DSH predicts that Bi substituting for S in Ag2SO3 [P21/c] (1 in 8) has a computed widest gap near the Fermi level of 2.785 eV, a computed gap between filled and empty levels of 1.330 eV, a net spin moment of the cell of 1 μB and a largest spin moment on one atom of 0.251 μB. In experiments on undoped Ag2SO3 (P21/c), the optical gap is 3.31 eV (powder, UV-vis diffuse reflectance).
HSE06 hybrid DFT predicts that NaAgIn2Te4 [I-4, tetragonal] has a computed widest gap near the Fermi level of 1.432 eV and a computed gap between filled and empty levels of 1.432 eV.
HSE03 predicts that a neutral Mg vacancy (site 2 of 2) in MgCrO4 [C2/m] (24-atom cell) (remark: doubtful) has a computed widest gap near the Fermi level of 1.518 eV.
HSE12s predicts that Ag_Al in rhombohedral perovskite LaAlO3 (1 in 8) has a computed widest gap near the Fermi level of 2.958 eV, a computed gap between filled and empty levels of 2.668 eV, a net spin moment of the cell of 2 μB and a largest spin moment on one atom of 0.929 μB. When undoped LaAlO3 (perovskite, R-3c) is measured, the band gap is 5.6 eV.
HSE06+D3(BJ) gives I_Te^{0} (site 3 of 7) in As5Te7I [P1, triclinic] (26-atom cell) (remark: doubtful: a hybrid seldom loses a moment, so this one has probably kept a false state from its start) a computed widest gap near the Fermi level of 0.268 eV, a computed gap between filled and empty levels of 0.000 eV, a net spin moment of the cell of 0.000 μB and a largest spin moment on one atom of 0.000 μB.
HSE06 hybrid DFT predicts that Vac_Se^{0} (site 1 of 2) in MgPb3S2Se2 [Pmm2, orthorhombic] (32-atom cell) has a computed widest gap near the Fermi level of 0.649 eV and a computed gap between filled and empty levels of 0.649 eV.
GGA-PBEsol predicts that Te_P (site 2 of 2) in MgP2 [Pna21, orthorhombic] (1 in 16) has a computed widest gap near the Fermi level of 0.351 eV and a computed gap between filled and empty levels of 0.000 eV.
r2SCAN+rVV10 predicts that Vac_F^{0} (site 3 of 3) in Cs3YF6 [P-1, triclinic] (30-atom cell) has a computed widest gap near the Fermi level of 5.267 eV and a computed gap between filled and empty levels of 0.631 eV.